amorphous SiO2 surface with an OH density of 4.1 nm⁻², reaction O-H* + RuCp2 → O-Ru(C5H5)* + CpH (RuCp2 = bis(cyclopentadienyl)ruthenium) at a full inhibitor layer of butylphosphonic acid (bound by BuPO3H2 + OH* → PC4H10O3* + H2O; 3.4 per nm²), supercell area 1.45 nm², p_gas = 10 Pa by transition-state theory on r²SCAN+rVV10 (remark: not checked against measurements; a structure isn't fully relaxed; from a constrained structure, not a true saddle; one patch of a glass that a learned potential made; the final products' energy is unknown; the slab has a lower form; with estimated vibrations) → log10 of the net rate per site in s⁻¹ at 150 °C, for this reaction in the absence of competing ones -73.8, log10 of the net rate per site in s⁻¹ at 250 °C, for this reaction in the absence of competing ones -59.9, log10 of the net rate per site in s⁻¹ at 350 °C, for this reaction in the absence of competing ones -50.4